First-principles data

We ran LAK on interstitial F atom in a stack of amorphous HfO2 and amorphous SiO2 contacted on both sides by TiN(001) electrodes, with 1.7 additional O atoms per square nanometre (2.0 Å from the electrode's outer plane at interface 2 (with the amorphous SiO2), 8.6×10¹³ per cm²) (remark: one site in one model; only its sign was checked against measurements) and found that its change in the barrier to electrons at the gate electrode (positive when the effective work function goes up) is 0.12 eV.